polar orthorhombic (Pca21) HfO2 with Sc on 12.5% of the cation sites and Nb on 12.5% of the cation sites (at zero stress, single quasirandom Hf24Sc4Nb4O64 supercell without domain walls, tensor axes: 1 long axis, 3 along P (P = 0 in fluorite)) was studied in LDA (remark: not checked against measurements), where its piezoelectric coefficient e33 equals -1.46 C/m2, its piezoelectric coefficient e31 equals -1.54 C/m2, its piezoelectric coefficient e32 equals -1.50 C/m2, its piezoelectric coefficient e15 equals -0.25 C/m2 and its piezoelectric coefficient e24 equals 0.74 C/m2.

NiCaGeH [P4/nmm] (r2SCAN-optimized geometry) was studied in LAK + Boltzmann transport with a constant mean free path (remark: the same calculation in r2SCAN missed its lab check; so anisotropic that a polycrystal's value can lie far from the mean), where its Hall carrier concentration n_H at 295 K (from the magnitude of the mean R_H) equals 1.91 ×10²² cm⁻³ and its Hall mobility μ_H at 295 K per nanometer of mean free path equals 2.11 cm²/Vs.

Within HSE06 (relaxed in HSE06), F on O's site in amorphous InGaZnO4 (at an O site originally bonded to Ga at 1.92 Å, Zn at 1.94 Å, Zn at 1.99 Å, Zn at 2.06 Å) (remark: a learned potential made the glass; not checked against measurements; one site in one model) is found to have a ΔE_rxn of O vacancy filling (½F2 reference, charge 0 → +1, E_F = E_C, negative when favored) of -4.26 eV and a ΔE_rxn of O vacancy filling (½F2 reference, charge +2 → +1, E_F = E_C, negative when favored) of -4.82 eV.

Within ωB97M-V//ωB97X-D3(BJ), the unimolecular decomposition of the free GeBr cation to Br + Ge⁺ (remark: not checked against measurements) is found to have an E_diss at 0 K of 3.83 eV.

Within r²SCAN+rVV10, one Kr atom in porous OSG (SiCOH) with CH3/Si = 2/3 (Si27C18O45H54 cell) (static structure, most stable location in one simulation box, center-to-nearest-atom distance in undisturbed glass: 2.85 Å, shortest contact: Kr···H 3.07 Å) (remark: the glass is a bond-switching model) is found to have a q_Bader(Kr) of 0.01 e, a maximum atomic displacement of the glass of 0.29 Å and a strain energy of the glass network of 0.00 eV.

Within r²SCAN molecular dynamics, the recoil ejection of O from the surface of pristine monoclinic ZrO2(-111) (outward normal impulse on an outermost oxygen atom bound to the surface via 2 zirconium neighbors, recoil energy 10.6 eV, one trajectory in a 1.33 nm² simulation cell at 0 K) is found to have a magnetic moment from the spin density inside the O's atomic spheres at a simulation time of 56.7 fs of 1.20 μB and a magnetic moment from the spin density inside the O's atomic spheres at a simulation time of 69.41 fs of 1.23 μB.

An O atom (bonded to 3 In and 1 Zn; 3.06 Å from the defect) at an O vacancy (charge +2; the missing O was bonded to 3 In and 1 Ga; nearest metals Ga at 2.2 Å, In at 2.3 Å, In at 2.4 Å, In at 2.5 Å and Zn at 3.2 Å) in In-Ga-Zn oxide (amorphous, 3:1:2 metal atomic ratio) was studied in LAK on r²SCAN geometries (remark: such values missed their lab check; a learned potential made the glass), where its ¹⁷O NMR quadrupolar coupling parameter C_Q equals 3.24 MHz.

A silver-on-silicon substitution in beta-Si3N4 was studied in HSE06 (remark: less sure for a partly filled d or f shell; the host's gap may be too narrow), where its trap level E_t − E_v (2-/3-) equals 3.19 eV and its trap depth E_c − E_t (2-/3-) equals 2.58 eV.

Al(CH3)I2(a) → AlI2(a) + CH3(a) at the Al-terminated Al3Ti(110) surface was studied in optB88-vdW//rev-vdW-DF2 (remark: this method puts whole depositions too far uphill), where its ΔE of reaction with adsorbates at infinite separation equals 0.24 eV.

Iodine interstitial migration in Al2Cu [I4/mcm] (via kick-out of Al by I, along the slowest diffusion direction, in the (001) plane) was studied in r²SCAN+rVV10 + harmonic transition-state theory on rescaled r²SCAN geometries and vibrations (remark: not checked against measurements; the small cell strains the interstitial, raising its energy; the small cell strains the saddle, raising its energy; the whole cell distorts at a saddle, so it may depend much on the cell's size; one saddle of the network is mostly a move of host atoms, with an assumed prefactor; most of the impurity would be trapped at vacancies, so a measured diffusivity would be lower), where its log₁₀ D (D in m²/s) at 100 °C equals -27.4, its log₁₀ D (D in m²/s) at 400 °C equals -18.2, its log₁₀ D (D in m²/s) at 800 °C equals -13.9, its diffusion activation energy Q (from the slope of the Arrhenius plot at 400 °C) equals 1.53 eV and its log₁₀[D₀/(m² s⁻¹)] at 400 °C equals -6.8.

Within r²SCAN+rVV10, one Sn atom on free-standing monolayer 1T-TiS2 with two S vacancies, one in each face and as close as they can be (remark: not checked against measurements; the empty opening is metastable) is found to have a through-sheet diffusion barrier from where the atom lands of 1.59 eV and an energy barrier for passing through the monolayer from its lowest-energy site of 1.73 eV.

Within r²SCAN+rVV10, a free-standing Hf0.5Zr0.5O2 slab (parent phase: polar orthorhombic Pca21, orientation: (111), cation layers: 5) (spontaneous polarization along c, Hf/Zr/Hf/Zr plane sequence, top and bottom surfaces each with 6 H2O added per 45 Å²) (remark: not checked against measurements) is found to have a ratio of mid-film to bulk polar displacement along the bulk polar direction of 76 %, a magnitude of the in-plane cation off-centering relative to the anions at the slab center of 0.222 Å and a polar shift of the cation sublattice against the anion sublattice at the slab center, toward the positive face of 0.062 Å.

The reaction [C4H9O3P]H* + MoOCl4 → [C4H9O3P]MoOCl3* + HCl at a full inhibitor layer of butylphosphonic acid (bound by BuPO3H2 → PC4H10O3* + ½ H2; 5.9 per nm²), less one molecule per cell, on clean Mo(110) surface (A = 1.54 nm² per cell) was studied in r²SCAN+rVV10 (remark: not checked against measurements; from a constrained structure, not a true saddle; its electronic state is in doubt; the reference layer relaxed to a lower form), where its saddle-point energy relative to the isolated reactants equals 0.69 eV.

The reaction [C4H10O3P]* + Ru(PhEt)(Et-chd) → [C4H10O3P]Ru(PhEt)* + Et-chd (Ru(PhEt)(Et-chd) = (1-ethyl-1,4-cyclohexadiene)(ethylbenzene)ruthenium) at a full inhibitor layer of butylphosphonic acid (bound by BuPO3H2 + OH* → PC4H10O3* + H2O; 3.4 per nm²) on amorphous SiO2 surface with an OH density of 4.1 nm⁻² (1.45 nm² periodic slab, gas held at 10 Pa) was studied in transition-state theory on HSE06-D3(BJ)//r²SCAN+rVV10 (remark: not checked against measurements; no saddle was found; one patch of a glass that a learned potential made; the products lie above the transition state; the slab has a lower form; with estimated vibrations), where its common logarithm of the net per-site reaction rate in s⁻¹ at 150 °C, competition from other reactions ignored equals -28.6, its common logarithm of the net per-site reaction rate in s⁻¹ at 250 °C, competition from other reactions ignored equals -22.3 and its common logarithm of the net per-site reaction rate in s⁻¹ at 350 °C, competition from other reactions ignored equals -18.1.

gaseous GaMe2(SiMe3) (name: dimethyl(trimethylsilyl)gallium) was studied in binary-encounter-Bethe (BEB) theory on Hartree-Fock orbitals with an ωB97M-V threshold (remark: not checked against measurements), where its total ionization cross section at an incident electron energy of 70 eV equals 21.4 Å², its total ionization cross section at an incident electron energy of 100 eV equals 20.6 Å², its total ionization cross section at an incident electron energy of 200 eV equals 16.1 Å², its total ionization cross section at an incident electron energy of 500 eV equals 9.48 Å² and its total ionization cross section at an incident electron energy of 1000 eV equals 5.79 Å².

Within rev-vdW-DF2, H(ads) on Ru(0001) with an existing CH coverage of 9.8 nm⁻² (in-plane cell area 1.02 nm²) is found to have a q_ads (Bader) of -0.24 e, an adsorption-induced work function shift Δφ of 0.00 eV and a highest harmonic wavenumber of the adsorbate of 1202 1/cm.

An O atom (bonded to 3 In and 1 Zn; 2.75 Å from the defect) at an O vacancy holding two H (charge +2; as one H on metal and a hydroxyl; the missing O was bonded to 2 In and 1 Zn; nearest metals In at 2.0 Å, In at 2.1 Å, Zn at 2.3 Å, In at 3.2 Å and Zn at 3.3 Å) in amorphous In-Ga-Zn oxide (In:Ga:Zn = 5:1:3) was studied in HSE06 on r²SCAN geometries (remark: such values missed their lab check; a learned potential made the glass), where its ¹⁷O NMR quadrupolar coupling parameter C_Q equals -1.84 MHz.

Within ωB97M-V//ωB97X-D3(BJ), the fragmentation pathway [CCl2Br]⁺ → CCl2 + [Br]⁺ (gas phase) (remark: not checked against measurements) is found to have an E_diss at 0 K of 5.92 eV.

InAgLi2 [F-43m] was studied in r²SCAN + SOC (remark: not checked against measurements), where its λ_ep equals 0.410, its λ_tr equals 0.402 and its ω_log equals 12.1 meV.

elimination of neutral CO from gaseous Co(CO)2(NO)(N2)⁻ (a loosely bound anionic complex) to form Co(CO)(NO)(N2)⁻ was studied in ωB97M-V//ωB97X-D3(BJ) (remark: not checked against measurements; the double hybrid and the other functionals disagree; spin-contaminated), where its E_diss at 0 K equals 1.13 eV.

Within transition-state theory on optB88-vdW//r²SCAN+rVV10, Mo(CO)6 adsorbed on a full inhibitor layer of acetic acid (bound by AcOH + OH* → C2H3O2* + H2O; 5.4 per nm²) on amorphous Al2O3 with 7.2 OH per nm² (1.11 nm² cell, gas at 10 Pa) (remark: not checked against measurements; one patch of a glass that a learned potential made; the reference layer relaxed to a lower form; the slab has a lower form; with estimated vibrations) is found to have a log10 of the equilibrium fractional coverage of the molecular (non-dissociated) precursor state at 250 °C, ignoring its reactions of -6.7.

Within ωB97X-D3(BJ), gaseous Hhfac⁻ (doublet, anion of: hexafluoroacetylacetone (enol)) is found to have a Hirshfeld spin on the CH unit of -0.05 and a Hirshfeld-integrated spin density on the O atom without attached H of 0.23.

the Ni monovacancy on the Si termination of MnP-type NiSi(101) (most stable of the surface-atom displacements tried in the original surface cell) was studied in RPBE (remark: the same calculation in r2SCAN missed its lab check on pure metals' adatoms; a lower path may exist; may depend on the cell's size; this form of the face wouldn't be stable in equilibrium), where its migration energy along [010] equals 1.63 eV and its E_m (⊥ [010]) equals 2.02 eV.

Within ωB97M-V/C-PCM//B3LYP-D4, the aqueous cleavage of the Si-Ge bond of Si(GeH3)(OH)2-GeH3 (a cluster model of SiGe) by two HF (3 further explicit waters, etchant at 1 mol/L, its parts already together, associative path) (remark: this method missed its lab check; the change with temperature is unreliable; ωB97M-V's barriers for Ge and SiGe are far above those from measured etch rates) is found to have a log₁₀(k_TST/s⁻¹) per bond (80 °C, [preassociated etchant] = 1 M) of 0.6.

the gas-phase dissociative ionization e⁻ + AsS2 → AsS + S⁺ + 2 e⁻ was studied in CCSD(T)//ωB97X-D3(BJ) (remark: not checked against measurements), where its thermodynamic energy threshold E_thr at 0 K equals 12.77 eV.

gaseous AlH2(NMe2) (name: (dimethylamido)dihydridoaluminium) was studied in B2GP-PLYP-D3(BJ)//ωB97X-D3(BJ) (remark: not checked against measurements), where its adiabatic IE equals 8.11 eV.

Within a collision-limit estimate on ωB97M-V//PBE0-D3(BJ), the gas-phase reaction WCl5(thf) → WCl5 + THF (thf: tetrahydrofuran) (remark: not checked against measurements; spin-orbit coupling is treated only roughly) is found to have an upper-limit estimate of log10(k_∞ / s⁻¹) at T = 200 °C of 8.0, an upper-limit estimate of log10(k_∞ / s⁻¹) at T = 300 °C of 9.9 and an upper-limit estimate of log10(k_∞ / s⁻¹) at T = 400 °C of 11.1.

Within PBEsol, randomly placed Si vacancies in HfSi2 [Cmcm] (5.9 per 100 lattice sites, or 9% of the Si sites) is found to have a mass per unit volume of 8.10 g/cc and a relative volume difference from the pristine crystal with the same number of sites (uncertain by 0.5 percentage points or more) of -1.2 %.

An O atom (bonded to 4 In; 2.63 Å from the defect) at interstitial H (charge +1; as a hydroxyl; nearest metals In at 2.4 Å, In at 2.8 Å, In at 2.8 Å, In at 2.9 Å and Ga at 3.0 Å) in In-Ga-Zn oxide (amorphous, 4:1:1 metal atomic ratio) was studied in r2SCAN (remark: not checked against measurements; a learned potential made the glass; without the cell's charged background, about 0.2 eV higher per unit of positive charge; with the core hole its sign may differ), where its O 1s binding energy shift without final-state effects, relative to the O average in the defect-free film equals 0.18 eV and its O 1s binding energy shift without final-state effects, relative to the same atom in the absence of the defect equals 0.15 eV.

Cu [Fm-3m] (in shear on (111) along [-1-12], other stresses relaxed) was studied in r2SCAN, where its relative volume change at 1.4% shear strain equals 0.0 %, its relative volume change at 3.5% shear strain equals 0.0 %, its relative volume change at 7% shear strain equals 0.2 % and its relative volume change at 10.5% shear strain equals 0.4 %.

the RhH(CO)2* + H* → Rh(CO)2* + H2* step on the (111) surface of Rh was studied in harmonic transition-state theory on r²SCAN+rVV10//rev-vdW-DF2 (remark: the same calculation in rev-vdW-DF2 missed its lab check on barriers; the barrier may be too low, as DFT didn't follow the whole path; the slab's lower magnetic state isn't used), where its log₁₀(k_1/s⁻¹), forward step, per site with θ = 1 for each adsorbed reactant, T = 200 °C equals 1.0, its log₁₀(k_1/s⁻¹), forward step, per site with θ = 1 for each adsorbed reactant, T = 300 °C equals 3.6, its log₁₀(k_1/s⁻¹), forward step, per site with θ = 1 for each adsorbed reactant, T = 400 °C equals 5.5 and its 300 °C reverse rate constant per site at unit coverages, log10(k/s⁻¹) equals 6.8.

A surface Hf atom (bonded to 5 O and 2 F; 1.4 Å below the surface's top heavy atom; one of 4 alike) of fluorinated monoclinic HfO2(001) with 7.6 × 10¹⁴ bridging F atoms/cm² was studied in PBEsol ΔSCF on r²SCAN+rVV10 geometries (remark: its lab check passed, but had no case like this; one of several forms of this termination; the surface is metastable, as it has a lower form; less sure for a transition metal in a compound), where its ΔBE(Hf 4f7/2) vs. the substrate peak equals 0.31 eV.